Compound, Space group, Case, Method, Remark, Result
Ni8InSn2, Immm, "neutral Ni vacancy (11-fold site), 33-atom cell", DFT-r2SCAN, -, density of states N(E) averaged over approximately EF ± 0.4 eV 0.890 states/eV per atom
zirconium tantalum carbide ZrTaC, No. 12, "(1 1 0) slab, film 9.1 angstroms in thickness", DFT-r2SCAN, -, work function 2.9 eV
Ba4Bi2S, C2/m, "neutral S interstitial, 28-atom cell, from the pure elements", PBEsol+D3(BJ), doubtful: it includes the strain energy of another functional's geometry, energy of formation -2.3 eV
Ga5NAs4, Imm2, "(100) surface, 7.7 Å film", DFT-HSE06, doubtful: it includes the strain energy of another functional's geometry, specific surface energy 0.5 J m⁻²
MgAg₆Al intermetallic, No. 187, "neutral Ag vacancy (V_Ag) (site 2 of 2), 24-atom host supercell, chemical potentials taken from the elemental phases", PET-OMat-S (machine-learned potential), -, energy of formation 0.8 eV
iridium silicide Ir₂Si, No. 62, "Ru substituting for Ir (Ru_Ir) (site 1 of 2), 1 of 16 replaced", MS0, -, density of states N(E) averaged over approximately EF ± 0.4 eV 0.439 states/eV per atom
UZr₃S₄Se₄, No. 6, -, DFT-PBEsol, -, net spin moment 0.2 μ_B/atom
MgNiIn intermetallic, No. 62, "(1 0 0) slab, film 17.0 angstroms in thickness", r2SCAN+rVV10, -, work function 4.1 eV